DFT results

DFT-r2SCAN gives the 119Sn Mössbauer spectrum of V3Sn [Pm-3n] an isomer shift against CaSnO3 or SnO2 (Sn) of 1.44 mm/s, a quadrupole splitting (Sn) of -0.24 mm/s, a field gradient Vzz (Sn) of 2.90 ×10²¹ V/m² and a field gradient's asymmetry (Sn) of 0.00.